DFT results

tetragonal Na₂Pd₉Hg in P4/mmm was studied in r2SCAN meta-GGA (remark: the magnetic order is undecided), where its net magnetic moment equals 0.1 μB/atom.
Within r2SCAN meta-GGA, tetragonal HfNb₂O₆ in P4₂/mnm is found to have a net magnetic moment of 0.0 μB/atom.
tetragonal BaLa₅Al₂N₂ in P4/mmm was studied in r2SCAN meta-GGA, where its net magnetic moment equals 0.0 μB/atom.
Within r2SCAN meta-GGA, CaHfN2 in P4/nmm is found to have a net magnetic moment of 0.0 μB/atom.